Calculated properties

[PET-MAD (a learned potential)] oxygen on Mo(110) at +6% strain: O adatom adsorption energy (1/4 ML) = -5.07 eV, O adsorption energy (θ = 1/4 → 1/2 ML) = -4.90 eV, differential O adsorption energy from 1/2 to 1 ML = -4.36 eV, vertical vibrational frequency of oxygen at a coverage of 1/4 monolayer = 426 cm-1
[HSE06 + SOC] substitutional P on Si site 1 (4 Si neighbors) in layer 3 of the a-Ti0.50(Si,Ge)0.50/Si0.5Ge0.5 contact (sample 23): energy change on segregation from the bulk = -0.78 eV, shift in the Schottky barrier for electrons = -0.719 eV